r2SCAN run on PaOS (P4/nmm, No. 129) finished: maximum sphere-projected spin moment = 0.60 μB
r2SCAN+rVV10 run on Ba4SiP4 (P-43n, No. 218) finished: 5p orbital population per Ba atom (occupied states) = 6.0, DOS-weighted average of E − E_VBM over occupied Ba 5p states = -12.98 eV, 3p orbital population per Si atom (occupied states) = 2.6, 3p orbital population per P atom (occupied states) = 4.6, DOS-weighted average of E − E_VBM over occupied P 3p states = -1.36 eV
r2SCAN+rVV10 run on Fr2Rb2CuO2 (C2/m, No. 12) finished: main component Vzz of the EFG tensor at Cu = -11.1 ×10²¹ V/m², asymmetry parameter of the electric field gradient at Cu = 0.06, Cu quadrupolar coupling constant CQ (absolute value) = 59.3 MHz, position of the highest-frequency peak in the copper NQR spectrum = 29.7 MHz, main component Vzz of the EFG tensor at O = 5.44 ×10²¹ V/m², asymmetry parameter of the electric field gradient at O = 0.10
r2SCAN+U shifted to the HSE06 gap run on UGeO4 (I41/amd) finished: RI (long-wavelength limit) = 1.93, electronic dielectric constant = 3.72, index of refraction at 589 nm = 1.96, birefringence Δn at long wavelengths = 0.043, Δn at 589 nm = 0.043, Abbe no. = 35
r2SCAN run on Cs2Na2ThO4 (C2/m, No. 12) finished: B0 = 41 GPa
r2SCAN run on Y2Pd5Cu (Pbam) finished: real part of the dielectric constant at a wavelength of 633 nm = 14, imaginary part of the relative permittivity at 633 nm = 25
r2SCAN run on SrNi2Ir (R-3m, No. 166) finished: bandwidth of hyperbolic dispersion = 0.00 eV, average imaginary part of the interband relative permittivity (800–2500 nm) = 28
r2SCAN+rVV10 shifted to the HSE06 gap run on SrYAuSe3 (Cmcm, No. 63) finished: RI (long-wavelength limit) = 2.72, electronic dielectric constant = 7.40, index of refraction at 589 nm = 3.05, birefringence Δn at long wavelengths = 0.038, Δn at 589 nm = 0.102, energy at which direct absorption first reaches 1 per micrometre = 2.16 eV
r2SCAN run on ZrNbAl (I4/mmm) finished: heat of formation = -0.34 eV per atom
HSE06 run on fluorite PuO2 finished: theoretical smallest valence-to-conduction band separation at the same k-point = 3.26 eV
r2SCAN+rVV10 run on KNaAg2Se2 (P-3m1, No. 164) finished: average Bader volume per K atom = 20.6 Å^3, average Bader volume per Na atom = 9.0 Å^3, average Bader volume per Ag atom = 23.8 Å^3, average Bader volume per Se atom = 32.6 Å^3
r2SCAN + SOC run on C17H13BrO2Se (P-1, No. 2) finished: valence-band spin splitting Δv = 0.00 meV, valence-band linear Rashba/Dresselhaus spin-splitting coefficient = 0.00 eV Å, conduction-band spin splitting = 0.00 meV, CB spin-splitting coefficient α = 0.00 eV Å
r2SCAN run on PdPt2AgB (P4/mmm, No. 123) finished: B0 = 187 GPa
r2SCAN+U run on CaLa3Fe4O12 (Pm, No. 6) finished: fractional change in magnetic moment per fractional change in volume = 0.15, bulk modulus under hydrostatic loading = 173 GPa
r2SCAN run on Sc8RhGa2 (C2/m, No. 12) (remark: metallic, and in good metals electrons carry most of the heat) finished: B/G = 2.42, longitudinal elastic wave velocity (vl) = 5.16 km s⁻¹, sound velocity vT (shear mode) = 2.66 km s⁻¹, average sound velocity = 2.98 km s⁻¹, Debye temperature θD = 321 K, minimum lattice thermal conductivity = 0.76 W/(m K)
r2SCAN run on Cr3Mn (P4/mmm, No. 123) finished: ρλ product along the least favorable axis = 22.1 ×10⁻¹⁶ Ω m², transport spin polarization = 73 %
r2SCAN run on Y2MnSn2 (C2/m, No. 12) finished: magnitude of ms(Mn) with SOC = 3.87 μB
r2SCAN run on ScHfFe2 (P4/mmm) finished: ε″ (interband, 3 eV) = 15, ε″ (interband, 5 eV) = 10
r2SCAN run on YPdCu4 (P-6m2, No. 187) finished: Drude plasma frequency = 5.14 eV, √⟨v_F²⟩ = 5.29 ×10⁵ m/s, ρ0λ product = 11.2 ×10⁻¹⁶ Ω m², ωp,min = 4.28 eV, plasma frequency along the direction where it is highest = 6.52 eV, electrical resistivity times electron mean free path (ρ·λ) for transport along the best axis = 7.85 ×10⁻¹⁶ Ω m²
r2SCAN run on SmAuIn (P-62m) finished: B0 = 90 GPa
r2SCAN run on MgMoPd6 (P4/mmm, No. 123) finished: magnetic moment per atom = 0.00 μ_B/atom
r2SCAN+U run on NaWF6 (C2/m, No. 12) finished: magnetisation μ0M = 0.086 T
r2SCAN+U run on AuU(PO4)2 (C2/m, No. 12) finished: n-type DOS effective mass = 7.3 m_0, NC (300 K) = 5e+20 cm⁻³, energy offset of the next same-spin conduction band = 0.05 eV, hole mass = 29 m_0, DOS effective mass m*_DOS (holes) = 19 m_0, effective density of states for holes at T = 300 K = 2.1e+21 cm⁻³
r2SCAN run on Zr5Zn4Al (P4/mmm) finished: first-neighbor distance r(Zr–Zn) = 2.86 Å, first-neighbor distance r(Zr–Al) = 2.95 Å
r2SCAN run on Na3U2HfN6 (C2/m, No. 12) finished: avg. Bader charge (Na) = 0.84 e, avg. Bader charge (U) = 2.43 e, avg. Bader charge (Hf) = 2.38 e, avg. Bader charge (N) = -1.63 e
HSE06 run on Rb2AlPu3O12 (R-3m, No. 166) finished: theoretical smallest valence-to-conduction band separation at the same k-point = 2.39 eV
r2SCAN run on D019 MgCd3 (P63/mmc) finished: first-neighbor distance r(Mg–Cd) = 3.04 Å
r2SCAN run on La2Rh4AgSb3 (P-4m2) finished: reflectivity (450 nm) = 48 %, reflectivity (550 nm) = 49 %, reflectivity (633 nm) = 45 %, reflectivity (650 nm) = 46 %
r2SCAN+rVV10 run on GaNb4Te8 (R3m, No. 160) finished: B/G = 2.16, longitudinal elastic wave velocity (vl) = 3.80 km s⁻¹, sound velocity vT (shear mode) = 2.03 km s⁻¹, average sound velocity = 2.27 km s⁻¹, Debye temperature θD = 225 K, minimum lattice thermal conductivity = 0.49 W/(m K)
r2SCAN run on HfZrFeCu (F-43m, No. 216) finished: bare Drude plasma energy = 4.39 eV, first (lowest) plasmon energy = 15.20 eV, fraction of incident sunlight absorbed by an opaque specimen = 43 %, visible light transmission (VLT) through a 10 nm film = 30 %, average imaginary part of the interband relative permittivity (800–2500 nm) = 32
r2SCAN run on Ti4IrBi2 (I4/mcm, No. 140) finished: maximum sphere-projected spin moment = 0.57 μB, energy change from the most favourable altermagnetic order to the most favourable competing order = -13 meV per magnetic atom
r2SCAN+U run on Mo2(PO4)(P2O7) (C2) finished: valence-band separation Ev1 − Ev2 within the VBM spin channel = 0.10 eV